First-principles data

According to HISS, Nb₄B₂SnP (No. 187) has a density of states within about 0.2 eV of the Fermi energy of 0.297 states/eV per atom.

At the r2SCAN level, Al₇N₂P₅ (No. 160) shows a lowest zone-center optical phonon frequency (negative if imaginary) of 60.72 cm^-1.